Relaxed structures from a DFT study of interstitial Si near the interface of HfO2/SiO2 on Si(001)

They can include metastable forms and reference structures, such as a clean host or a free molecule. Learned potentials proposed many of the starting structures, and made any amorphous part.

A periodic cell (H4Hf33O130Si123, charge +2), relaxed in HSE06:
290
Lattice="10.8885 0 0 0 10.8885 0 1.0762 -0.3654 37.9438" pbc="T T T"
O 2.865 2.736 0.128
O 8.339 8.114 0.197
Si 4.032 3.867 0.323
Si 9.465 9.282 0.313
Si 1.606 1.746 0.443
Si 2.022 7.085 0.401
Si 4.12 9.412 0.434
Si 7.21 6.992 0.527
Si 7.511 1.813 0.607
Si 9.179 3.585 0.631
Si 2.843 0.069 1.629
Si 0.257 8.166 1.567
Si 8.486 0.033 1.741
Si 5.678 2.799 1.679
Si 3.033 5.483 1.735
Si 8.32 5.401 1.812
Si 5.645 8.218 1.759
Si 0.113 2.784 1.863
Si 4.282 1.392 2.992
Si 9.801 6.806 3.009
Si 1.549 9.549 3.01
Si 1.571 4.175 3.08
Si 4.361 6.817 3.136
Si 7.045 9.585 3.067
Si 9.803 1.308 3.2
Si 6.941 4.12 3.17
Si 5.644 0.043 4.392
Si 8.369 2.721 4.438
Si 2.942 2.757 4.38
Si 0.23 5.505 4.448
Si 2.934 8.204 4.386
Si 8.423 8.18 4.375
Si 0.277 -0.036 4.497
Si 5.664 5.483 4.54
Si 1.627 1.387 5.787
Si 7.004 1.378 5.777
Si 4.271 4.095 5.798
Si 9.753 4.102 5.772
Si 7.08 6.849 5.805
Si 1.592 6.861 5.777
Si 9.758 9.512 5.792
Si 4.305 9.554 5.762
Si 8.388 0.013 7.101
Si 0.236 2.741 7.124
Si 5.66 2.744 7.125
Si 2.936 5.49 7.124
Si 5.685 8.205 7.13
Si 2.974 0.031 7.151
Si 8.416 5.461 7.155
Si 0.232 8.174 7.152
Si 4.344 1.388 8.505
Si 9.742 1.373 8.465
Si 1.591 4.129 8.47
Si 7.023 4.093 8.482
Si 4.321 6.822 8.482
Si 9.775 6.819 8.518
Si 1.598 9.539 8.486
Si 7.059 9.559 8.485
Si 5.729 0.036 9.843
Si 11.084 -0.013 9.809
Si 8.371 2.72 9.833
Si 2.987 2.799 9.806
Si 5.68 5.459 9.842
Si 2.981 8.194 9.843
Si 11.132 5.456 9.858
Si 8.402 8.19 9.85
Si 1.596 1.393 11.033
Si 4.35 4.111 11.242
Si 9.714 4.104 11.161
Si 1.614 6.829 11.195
Si 7.03 6.829 11.192
Si 4.398 9.547 11.171
Si 9.736 9.543 11.243
Si 7.057 1.365 11.265
Si 3.015 0.11 12.353
Si 11.086 2.664 12.379
Si 8.389 5.488 12.546
Si 5.711 2.74 12.627
Si 2.999 5.518 12.567
Si 5.732 8.191 12.6
Si 11.137 8.178 12.554
Si 8.36 -0.036 12.668
Si 1.549 4.045 13.654
Si 1.724 9.614 13.675
Si 4.315 1.325 13.901
Si 9.826 1.329 13.877
Si 9.768 6.832 13.937
Si 7.072 4.129 13.975
Si 4.313 6.906 13.993
Si 7.046 9.485 14.137
Si 2.634 2.52 15.003
Si 10.972 5.174 15.039
Si 0.608 0.184 15.083
Si 8.777 2.972 15.139
Si 3.343 8.762 15.121
Si 5.13 10.403 15.191
Si 5.918 5.762 15.256
Si 8.269 7.857 15.477
O 1.598 1.388 15.58
O 9.886 4.075 15.672
O 7.09 6.773 15.779
H 0.878 5.774 16.136
O 3.023 3.389 16.335
O 8.207 2.196 16.474
O 11.232 10.204 16.464
H 5.377 -0.077 16.606
O 2.548 8.604 16.587
O 5.188 5.325 16.656
O 8.909 8.105 17.006
Si 1.337 9.316 17.392
Si 2.582 3.407 17.874
O 6.437 3.417 17.94
Si 7.877 2.678 17.963
O 10.04 5.915 17.971
O 1.062 3.981 18.095
Si 5.322 4.577 18.051
O 11.314 8.208 18.136
Si 9.866 7.509 18.171
O 2.677 1.908 18.45
O 9.185 3.499 18.51
O 3.823 4.211 18.583
Si 10.486 4.495 18.597
O 2.006 10.23 18.554
O 7.599 1.445 18.954
O 5.982 5.507 19.227
Si 2.077 0.734 19.337
O 9.276 7.74 19.712
O 0.569 1.227 19.759
O 6.681 10.105 20.034
O 10.654 4.741 20.195
Si 7.586 0.549 20.267
O 9.161 0.204 20.565
O 2.972 0.542 20.676
Si 6.235 5.188 20.77
Si 10.483 1.001 20.993
O 7.713 4.783 21.321
Si 9.293 7.94 21.305
Hf 5.946 8.77 21.25
O 5.166 4.114 21.369
O 6.04 6.623 21.501
O 7.069 1.29 21.619
O 3.189 5.825 21.678
O 10.069 2.37 21.844
Hf 9.69 4.419 21.781
O 7.78 8.274 21.884
O 4.088 8.36 21.93
O 2.739 3.184 22.047
O 10.189 9.038 21.977
Si 3.782 4.39 22.127
O 1.554 7.844 22.146
O 11.35 0.343 22.223
O 9.487 6.56 22.224
Si 2.996 7.262 22.379
Hf 2.973 1.11 22.535
O 5.716 10.056 22.751
O 11.18 4.694 23.133
Hf 7.436 6.467 23.127
Hf 0.786 9.353 23.201
Hf 6.733 0.801 23.483
O 2.756 10.135 23.503
O 4.681 1.598 23.576
O 1.597 1.874 23.756
O 3.777 4.533 23.804
O 6.347 4.894 23.828
Hf 10.456 1.599 23.908
O 8.431 2.126 23.965
O 8.741 4.96 23.974
O 3.28 7.217 24.048
O 5.791 7.472 24.013
Hf 1.795 3.842 24.21
Hf 4.491 9.143 24.227
Hf 10.391 6.13 24.529
O 8.383 7.786 24.587
Si 8.139 9.506 24.613
O 10.793 -0.177 24.726
O 11.4 7.922 24.677
Hf 7.48 3.62 25.023
Hf 4.955 5.863 24.994
O 6.524 9.783 25.142
O 10.977 3.001 25.299
O 6.533 1.625 25.433
O 1.248 5.507 25.353
Hf 4.481 2.22 25.628
O 4.364 -0.018 25.686
O 2.66 3.021 25.903
O 5.522 3.965 25.974
Hf 2.056 7.263 26.058
O 3.628 8.6 26.103
O 8.857 9.583 26.163
O 6.631 6.28 26.312
O 9.652 6.084 26.352
O 3.618 5.914 26.491
Hf 8.282 7.545 26.827
Hf 10.62 10.464 26.794
O 1.589 0.711 26.911
O 7.914 3.731 26.942
Hf 6.163 -0.113 26.98
O 1.254 9.064 26.968
O 9.963 1.442 27.104
Hf 0.954 2.645 27.21
Hf 3.036 10.232 27.202
O 4.723 1.489 27.481
O 6.861 8.891 27.66
Hf 6.489 4.983 27.88
O 1.813 6.843 28.096
O 9.896 7.797 28.1
O 10.351 3.905 28.199
O 7.138 1.116 28.297
Hf 8.824 2.468 28.383
O 2.244 3.713 28.375
Hf 3.296 5.459 28.53
O 7.986 6.164 28.543
O 4.788 10.044 28.459
O 4.872 3.952 28.631
O 5.124 6.496 28.777
Hf 9.916 5.792 28.87
O 10.47 10.286 28.852
Hf 11.545 8.459 29.074
O 2.39 9.705 29.121
Hf 5.586 2.218 29.218
Hf 5.761 8.306 29.255
O 0.931 1.803 29.384
O 7.296 3.534 29.426
O 3.86 1.432 29.998
O 11.015 6.853 30.192
O 9.227 1.887 30.261
Hf 2.333 2.923 30.283
O 2.847 5.074 30.401
O 7.313 8.249 30.379
Hf 10.787 0.46 30.598
Hf 3.43 10.409 30.581
O 9.536 4.673 30.773
O 4.623 8.852 30.895
O 11.521 9.344 30.964
O 5.829 2.599 31.3
Hf 7.907 3.289 31.473
O 1.92 0.857 31.606
O 1.03 3.674 31.663
Si 7.645 8.446 31.938
Si 10.578 4.502 32.004
O 3.47 3.378 32.107
O 7.071 4.987 32.108
O 2.445 7.258 32.192
O 9.091 7.847 32.227
O 9.835 0.189 32.325
Hf 11.067 7.855 32.258
O 7.44 10.002 32.296
Hf 2.536 5.228 32.493
O 7.752 1.737 32.646
Si 4.804 2.614 32.58
O 11.255 5.803 32.661
O 3.098 9.856 32.675
O 6.44 7.643 32.779
O 4.226 1.114 32.899
O 4.708 5.984 32.931
Si 8.359 0.286 32.968
Si 2.704 0.502 33.039
Hf 4.067 8.002 32.991
O 9.726 3.609 33.082
Si 6.36 5.984 33.13
O 5.404 3.335 33.896
O 11.136 8.761 33.98
O 1.875 0.816 34.334
O 2.455 5.273 34.431
O 7.157 5.899 34.535
O 8.186 0.083 34.571
Si 9.949 3.449 34.771
O 3.42 7.674 34.799
O 11.482 2.912 35.081
O 8.755 2.507 35.249
O 3.451 2.561 35.33
O 9.588 4.928 35.283
O 9.252 7.477 35.268
Si 5.078 2.817 35.438
Si 10.729 8.173 35.431
O 6.161 1.588 35.55
Si 1.924 1.983 35.488
Si 8.457 6.088 35.52
Si 2.45 6.51 35.473
Si 7.77 1.257 35.609
O 11.831 7.029 35.718
O 5.419 3.832 36.651
O 10.8 9.25 36.651
O 1.854 1.281 36.931
O 2.883 5.948 36.916
O 7.845 6.018 37.006
O 8.142 0.811 37.092
H 10.705 3.624 37.224
H 5.843 9.612 37.161
O 4.111 7.918 37.892

A periodic cell (H4Hf33O130Si123, charge +1, net moment 1 μB), relaxed in HSE06:
290
Lattice="10.8885 0 0 0 10.8885 0 1.0762 -0.3654 37.9438" pbc="T T T"
O 2.857 2.719 0.15
O 8.33 8.103 0.227
Si 4.03 3.846 0.307
Si 9.463 9.264 0.307
Si 1.598 1.723 0.434
Si 2.012 7.057 0.404
Si 4.112 9.388 0.432
Si 7.207 6.972 0.53
Si 7.51 1.793 0.594
Si 9.178 3.568 0.628
Si 2.836 0.051 1.625
Si 0.251 8.148 1.567
Si 8.485 0.017 1.736
Si 5.675 2.78 1.668
Si 3.034 5.46 1.732
Si 8.317 5.381 1.814
Si 5.639 8.199 1.759
Si 0.108 2.761 1.86
Si 4.278 1.376 2.984
Si 9.795 6.79 3.007
Si 1.542 9.532 3.008
Si 1.567 4.155 3.074
Si 4.354 6.799 3.134
Si 7.04 9.571 3.061
Si 9.795 1.292 3.199
Si 6.934 4.1 3.166
Si 5.638 0.028 4.386
Si 2.937 2.739 4.374
Si 8.361 2.705 4.436
Si 0.226 5.487 4.442
Si 2.926 8.188 4.383
Si 8.415 8.164 4.37
Si 5.657 5.466 4.536
Si 0.271 10.837 4.494
Si 1.619 1.372 5.783
Si 6.995 1.363 5.774
Si 4.262 4.081 5.794
Si 9.745 4.088 5.767
Si 1.584 6.846 5.773
Si 7.072 6.835 5.8
Si 4.297 9.54 5.757
Si 9.749 9.497 5.788
Si 2.966 0.017 7.146
Si 8.379 -0.001 7.098
Si 0.228 2.728 7.119
Si 5.651 2.731 7.121
Si 2.927 5.476 7.12
Si 0.223 8.16 7.147
Si 5.677 8.192 7.125
Si 8.409 5.448 7.15
Si 4.333 1.378 8.501
Si 9.732 1.362 8.46
Si 1.579 4.117 8.467
Si 7.012 4.082 8.476
Si 4.311 6.811 8.477
Si 9.764 6.807 8.514
Si 1.588 9.528 8.48
Si 7.049 9.547 8.481
Si 5.718 0.027 9.838
Si 11.074 -0.024 9.803
Si 8.36 2.71 9.828
Si 2.976 2.788 9.802
Si 5.67 5.448 9.837
Si 2.97 8.185 9.837
Si 8.39 8.178 9.847
Si 11.12 5.445 9.855
Si 1.584 1.383 11.028
Si 4.338 4.103 11.238
Si 9.699 4.095 11.157
Si 1.602 6.822 11.188
Si 7.017 6.818 11.19
Si 4.385 9.539 11.166
Si 9.725 9.534 11.237
Si 7.044 1.357 11.26
Si 3.004 0.104 12.35
Si 11.072 2.656 12.372
Si 8.373 5.477 12.546
Si 11.126 8.171 12.547
Si 5.699 2.733 12.624
Si 2.988 5.513 12.56
Si 5.717 8.184 12.594
Si 8.347 -0.045 12.66
Si 1.535 4.042 13.642
Si 1.709 9.61 13.669
Si 4.3 1.322 13.899
Si 9.81 1.323 13.868
Si 9.755 6.826 13.928
Si 7.052 4.122 13.98
Si 4.295 6.906 13.989
Si 7.031 9.479 14.129
Si 2.619 2.523 14.999
Si 10.959 5.169 15.03
Si 0.591 0.181 15.074
Si 8.76 2.961 15.137
Si 3.324 8.762 15.123
Si 5.116 10.399 15.186
Si 5.895 5.762 15.257
Si 8.259 7.855 15.467
O 1.583 1.387 15.562
O 9.872 4.069 15.646
O 7.079 6.769 15.758
H 0.867 5.769 16.123
O 2.997 3.403 16.322
O 8.205 2.181 16.471
O 11.213 10.204 16.451
H 5.37 -0.082 16.599
O 2.529 8.614 16.584
O 5.157 5.356 16.657
O 8.897 8.108 16.986
Si 1.317 9.326 17.396
Si 2.565 3.416 17.869
O 6.435 3.446 17.874
Si 7.865 2.692 17.955
Si 5.313 4.591 18.048
O 10.028 5.923 17.952
O 1.051 4.002 18.088
O 11.292 8.214 18.126
Si 9.844 7.513 18.167
O 2.65 1.91 18.416
O 9.18 3.51 18.479
O 1.979 10.247 18.547
O 3.816 4.208 18.569
Si 10.473 4.51 18.605
O 7.556 1.484 18.959
O 5.977 5.507 19.222
Si 2.058 0.752 19.337
O 9.234 7.75 19.688
O 11.443 1.252 19.756
O 6.669 10.135 20.021
O 10.634 4.757 20.193
Si 7.566 0.581 20.275
O 9.147 0.247 20.54
O 2.967 0.567 20.657
Si 6.246 5.199 20.771
Si 10.466 1.033 20.997
O 7.72 4.762 21.285
Si 9.282 7.967 21.286
Hf 5.953 8.799 21.253
O 5.167 4.137 21.366
O 6.081 6.647 21.481
O 7.06 1.316 21.627
O 3.2 5.845 21.65
O 10.06 2.403 21.844
Hf 9.682 4.445 21.807
O 7.788 8.329 21.888
O 4.094 8.368 21.909
O 10.219 9.061 21.896
O 2.731 3.214 22.016
Si 3.779 4.411 22.122
O 1.556 7.855 22.125
O 11.325 0.372 22.222
O 9.471 6.59 22.198
Si 2.996 7.273 22.366
Hf 2.971 1.149 22.524
O 5.71 10.089 22.739
O 11.195 4.743 23.126
Hf 7.438 6.506 23.145
Hf 0.782 9.369 23.177
O 2.731 10.151 23.441
Hf 6.732 0.824 23.502
O 4.666 1.669 23.531
O 1.596 1.906 23.746
O 3.772 4.563 23.793
O 6.352 4.925 23.819
Hf 10.454 1.616 23.922
O 8.75 4.984 23.946
O 8.436 2.142 23.969
O 3.28 7.229 24.027
O 5.794 7.495 24.007
Hf 1.794 3.875 24.222
Hf 4.473 9.163 24.191
Hf 10.394 6.167 24.531
O 8.384 7.802 24.59
Si 8.151 9.522 24.647
O 10.79 -0.169 24.717
O 11.408 7.951 24.661
Hf 7.463 3.642 25.029
Hf 4.968 5.881 25.007
O 6.534 9.811 25.137
O 10.973 3.038 25.29
O 6.497 1.7 25.386
O 1.247 5.54 25.364
O 4.336 0.025 25.509
Hf 4.47 2.213 25.611
O 2.663 3.055 25.9
O 5.508 3.979 25.971
O 3.628 8.643 26.049
Hf 2.076 7.295 26.063
O 8.864 9.56 26.201
O 9.644 6.124 26.337
O 6.643 6.271 26.322
O 3.632 5.949 26.495
Hf 10.628 10.487 26.793
O 1.559 0.764 26.863
O 7.924 3.765 26.929
Hf 8.28 7.533 26.873
Hf 6.114 -0.183 27.002
O 1.272 9.096 26.963
O 9.961 1.461 27.09
Hf 3.061 10.333 27.087
Hf 0.938 2.694 27.216
O 4.573 1.311 27.469
O 6.764 8.872 27.684
Hf 6.476 4.961 27.917
O 7.145 1.193 28.143
O 1.882 6.888 28.103
O 9.938 7.797 28.142
O 10.333 3.945 28.195
Hf 8.796 2.472 28.362
O 2.212 3.796 28.361
Hf 3.357 5.488 28.55
O 4.868 3.875 28.606
O 8.008 6.152 28.552
O 5.176 6.505 28.805
O 10.566 10.3 28.846
Hf 9.933 5.808 28.92
O 2.691 9.716 29.038
Hf 11.649 8.477 29.055
Hf 5.554 2.058 29.218
O 0.905 1.86 29.358
O 7.273 3.505 29.427
Hf 5.8 8.367 29.405
O 5.378 10.508 29.449
O 3.747 1.563 29.998
O 9.224 1.885 30.249
O 11.085 6.874 30.205
Hf 2.314 2.981 30.253
O 2.858 5.114 30.416
O 7.374 8.154 30.439
Hf 10.844 0.475 30.591
Hf 3.671 10.43 30.581
O 9.53 4.688 30.797
O 11.615 9.351 30.929
O 4.526 8.602 30.979
O 5.83 2.559 31.284
Hf 7.894 3.254 31.44
O 1.892 0.844 31.601
O 1.024 3.697 31.692
Si 10.563 4.513 32.032
Si 7.696 8.395 32
O 3.464 3.396 32.114
O 7.067 4.947 32.123
Hf 11.134 7.867 32.236
O 9.852 0.152 32.296
O 2.404 7.235 32.27
O 9.151 7.827 32.27
O 7.461 9.955 32.324
Si 4.79 2.605 32.544
Hf 2.507 5.209 32.51
O 7.77 1.709 32.638
O 11.231 5.813 32.694
O 3.148 9.842 32.702
O 4.21 1.1 32.832
O 6.492 7.604 32.837
Si 8.383 0.26 32.95
Si 2.684 0.475 33
O 4.717 5.965 32.973
Hf 4.054 7.975 33.009
O 9.732 3.597 33.107
Si 6.366 5.948 33.149
O 5.404 3.29 33.88
O 11.163 8.744 33.993
O 1.886 0.794 34.322
O 2.44 5.234 34.458
O 8.229 0.071 34.564
O 7.173 5.833 34.555
Si 9.96 3.433 34.777
O 3.408 7.645 34.848
O 11.487 2.882 35.1
O 3.463 2.519 35.341
O 8.764 2.499 35.275
O 9.612 4.905 35.321
O 9.251 7.456 35.285
Si 5.087 2.779 35.415
Si 10.735 8.147 35.425
O 6.176 1.557 35.546
Si 1.932 1.949 35.474
Si 8.469 6.058 35.524
Si 2.439 6.48 35.486
Si 7.787 1.236 35.596
O 11.82 7 35.757
O 5.421 3.792 36.641
O 10.792 9.228 36.653
O 1.857 1.25 36.927
O 2.865 5.908 36.937
O 7.85 5.997 37.016
O 8.143 0.783 37.087
H 10.721 3.617 37.234
H 5.833 9.588 37.16
O 4.103 7.891 37.907

A periodic cell (H4Hf33O130Si123, charge +1, net moment 1 μB), relaxed in HSE06:
290
Lattice="10.8885 0 0 0 10.8885 0 1.0762 -0.3654 37.9438" pbc="T T T"
O 2.857 2.716 0.156
O 8.328 8.097 0.228
Si 4.036 3.836 0.309
Si 9.466 9.253 0.314
Si 1.605 1.713 0.447
Si 2.015 7.051 0.41
Si 4.111 9.385 0.437
Si 7.204 6.966 0.53
Si 7.511 1.779 0.602
Si 9.176 3.557 0.635
Si 2.838 0.044 1.636
Si 0.25 8.137 1.573
Si 8.487 0.007 1.744
Si 5.675 2.769 1.672
Si 3.037 5.453 1.734
Si 8.313 5.374 1.815
Si 5.637 8.192 1.761
Si 0.107 2.754 1.865
Si 4.275 1.372 2.993
Si 9.789 6.783 3.011
Si 1.537 9.527 3.013
Si 1.564 4.152 3.076
Si 4.35 6.795 3.138
Si 7.035 9.565 3.065
Si 9.792 1.288 3.206
Si 6.928 4.096 3.168
Si 5.633 0.023 4.391
Si 2.93 2.736 4.379
Si 8.355 2.702 4.438
Si 0.22 5.482 4.445
Si 2.92 8.184 4.386
Si 8.409 8.159 4.374
Si 5.651 5.462 4.539
Si 0.265 10.832 4.5
Si 1.611 1.37 5.787
Si 6.986 1.363 5.776
Si 4.253 4.08 5.798
Si 9.736 4.087 5.769
Si 1.574 6.844 5.775
Si 7.062 6.832 5.804
Si 4.288 9.538 5.76
Si 9.74 9.495 5.791
Si 2.956 0.015 7.149
Si 8.369 0 7.099
Si 0.216 2.726 7.121
Si 5.639 2.729 7.124
Si 2.916 5.476 7.122
Si 5.666 8.19 7.127
Si 8.398 5.446 7.153
Si 0.213 8.158 7.151
Si 4.319 1.378 8.504
Si 9.719 1.363 8.462
Si 1.565 4.119 8.466
Si 7 4.082 8.478
Si 4.297 6.813 8.479
Si 9.751 6.808 8.516
Si 1.574 9.529 8.483
Si 7.033 9.551 8.478
Si 5.702 0.026 9.84
Si 11.059 -0.02 9.806
Si 8.345 2.71 9.83
Si 2.957 2.789 9.801
Si 5.653 5.448 9.837
Si 2.955 8.187 9.841
Si 8.375 8.185 9.841
Si 11.106 5.445 9.855
Si 1.565 1.389 11.034
Si 4.317 4.104 11.235
Si 9.684 4.096 11.157
Si 1.585 6.823 11.19
Si 6.998 6.83 11.178
Si 4.366 9.544 11.172
Si 9.705 9.54 11.236
Si 7.026 1.358 11.261
Si 2.986 0.112 12.357
Si 11.052 2.659 12.382
Si 8.356 5.493 12.526
Si 11.107 8.177 12.543
Si 5.672 2.733 12.619
Si 2.968 5.512 12.562
Si 5.696 8.183 12.595
Si 8.327 -0.041 12.664
Si 1.515 4.047 13.652
Si 1.684 9.618 13.668
Si 4.277 1.331 13.913
Si 9.781 1.331 13.88
Si 7.023 4.147 13.943
Si 9.732 6.834 13.917
Si 4.273 6.904 13.992
Si 7.005 9.481 14.128
Si 2.592 2.531 15.019
Si 10.935 5.184 15.028
Si 0.565 0.183 15.082
Si 8.717 3 15.104
Si 3.296 8.759 15.118
Si 5.09 10.397 15.19
Si 5.869 5.757 15.262
Si 8.231 7.852 15.455
O 1.558 1.386 15.569
O 9.839 4.087 15.628
O 7.052 6.767 15.757
H 0.83 5.781 16.133
O 2.948 3.408 16.347
O 8.084 2.273 16.425
O 11.192 10.199 16.455
H 5.347 -0.091 16.604
O 2.493 8.586 16.572
O 5.147 5.325 16.662
O 8.881 8.101 16.966
Si 1.293 9.309 17.393
Si 7.831 2.718 17.944
Si 2.524 3.425 17.898
O 6.421 3.504 18.024
O 9.994 5.915 17.979
O 1.021 4.021 18.136
Si 5.273 4.635 18.096
O 11.259 8.211 18.133
Si 9.809 7.508 18.162
O 2.593 1.916 18.443
O 9.175 3.478 18.464
O 1.988 10.228 18.529
O 3.776 4.216 18.592
Si 10.434 4.507 18.651
O 7.551 1.41 18.824
Si 2.009 0.728 19.33
O 5.859 5.621 19.256
O 11.371 1.158 19.731
O 9.161 7.763 19.66
O 6.567 10.16 19.998
Si 7.493 0.599 20.19
O 10.551 4.736 20.242
O 9.044 0.211 20.528
O 2.904 0.57 20.666
Si 6.233 5.254 20.78
Si 10.378 0.987 20.966
O 7.693 4.697 21.15
Si 9.263 7.976 21.254
Hf 5.974 8.859 21.305
O 5.16 4.188 21.389
O 6.946 1.422 21.473
O 6.145 6.703 21.526
O 3.217 5.894 21.614
O 9.999 2.368 21.778
Hf 9.558 4.389 21.836
O 10.272 9.019 21.82
O 7.811 8.434 21.906
O 2.714 3.27 22.031
O 4.109 8.42 21.957
Si 3.774 4.465 22.132
O 1.57 7.888 22.129
O 11.19 0.341 22.226
O 9.402 6.604 22.175
Si 2.998 7.297 22.358
Hf 2.925 1.208 22.508
O 5.801 10.123 22.866
O 11.135 4.727 23.112
Hf 7.443 6.677 23.238
Hf 0.751 9.397 23.172
Hf 6.775 1.014 23.385
O 2.699 10.213 23.435
O 4.612 1.712 23.532
O 1.458 1.915 23.626
O 8.486 -0.115 23.846
O 8.397 2.501 23.783
O 3.739 4.622 23.791
O 6.326 5.048 23.783
Hf 10.322 1.549 23.89
O 8.709 5.156 23.969
O 3.274 7.231 24.014
O 5.781 7.621 24.11
Hf 4.384 9.19 24.131
Hf 1.748 3.845 24.171
Hf 10.454 6.203 24.452
O 8.336 8.011 24.629
O 11.438 7.978 24.663
O 10.934 -0.157 24.768
Hf 7.457 3.808 25.024
Hf 4.942 5.928 24.999
Si 8.006 9.652 24.961
O 6.552 1.789 25.305
O 10.958 2.989 25.275
O 1.264 5.535 25.328
O 4.585 -0.081 25.479
Hf 4.525 2.238 25.594
O 2.674 3.011 25.82
O 5.481 4.015 25.936
O 3.611 8.655 26.014
Hf 2.072 7.289 26.082
O 9.661 6.178 26.232
O 6.72 6.219 26.3
O 8.989 9.573 26.341
O 3.64 5.97 26.504
Hf 10.752 10.507 26.805
Hf 6.249 -0.181 26.903
O 1.684 0.774 26.905
O 7.93 3.759 26.945
Hf 8.365 7.501 26.916
O 1.332 9.085 27.011
O 10.036 1.466 27.121
Hf 3.172 10.329 27.112
Hf 0.972 2.695 27.176
O 4.625 1.271 27.418
O 6.755 8.864 27.613
Hf 6.514 4.961 27.939
O 7.196 1.187 28.098
O 1.914 6.867 28.119
O 10.365 3.97 28.206
O 10.002 7.72 28.204
O 2.254 3.783 28.331
Hf 8.834 2.481 28.354
O 4.907 3.853 28.593
Hf 3.398 5.475 28.55
O 8.06 6.127 28.571
O 5.211 6.518 28.797
O 10.632 10.272 28.868
Hf 9.975 5.778 29.04
O 2.793 9.692 29.033
Hf 11.71 8.456 29.08
Hf 5.587 2.008 29.207
O 0.914 1.869 29.372
O 7.301 3.481 29.436
Hf 5.802 8.412 29.378
O 5.438 10.564 29.548
O 3.753 1.561 29.96
O 9.242 1.877 30.249
Hf 2.335 2.98 30.238
O 11.172 6.851 30.261
O 2.881 5.101 30.409
O 7.388 8.185 30.394
Hf 10.877 0.465 30.593
Hf 3.707 10.442 30.615
O 9.562 4.676 30.851
O 11.684 9.34 30.947
O 4.551 8.596 30.977
O 5.856 2.519 31.276
Hf 7.918 3.215 31.442
O 1.921 0.83 31.608
O 1.06 3.694 31.709
Si 7.727 8.383 31.962
O 3.5 3.382 32.099
Si 10.6 4.495 32.086
O 7.09 4.912 32.117
O 9.186 7.811 32.21
Hf 11.175 7.857 32.249
O 9.878 0.133 32.294
O 2.438 7.217 32.28
O 7.492 9.932 32.33
Si 4.817 2.582 32.535
Hf 2.545 5.192 32.515
O 7.795 1.684 32.652
O 11.26 5.801 32.74
O 3.172 9.824 32.723
O 4.228 1.077 32.815
O 6.533 7.575 32.796
Si 8.412 0.235 32.958
Si 2.7 0.457 33.012
O 4.749 5.948 32.968
Hf 4.089 7.959 33.007
O 9.768 3.567 33.141
Si 6.399 5.927 33.133
O 5.424 3.261 33.876
O 11.17 8.748 34
O 1.9 0.78 34.329
O 2.482 5.216 34.463
O 7.2 5.821 34.543
O 8.26 0.049 34.573
Si 9.982 3.412 34.81
O 3.446 7.628 34.848
O 11.512 2.869 35.127
O 3.486 2.492 35.344
O 8.786 2.475 35.299
O 9.625 4.886 35.345
O 9.274 7.438 35.282
Si 5.109 2.756 35.414
Si 10.754 8.136 35.428
O 6.196 1.533 35.545
Si 1.953 1.93 35.488
Si 8.485 6.045 35.528
Si 2.47 6.468 35.484
Si 7.807 1.21 35.604
O 11.849 6.993 35.74
O 5.436 3.77 36.641
O 10.807 9.211 36.661
O 1.874 1.226 36.936
O 2.879 5.899 36.942
O 7.849 5.997 37.012
O 8.149 0.756 37.099
H 10.723 3.606 37.243
H 5.83 9.586 37.165
O 4.098 7.892 37.913
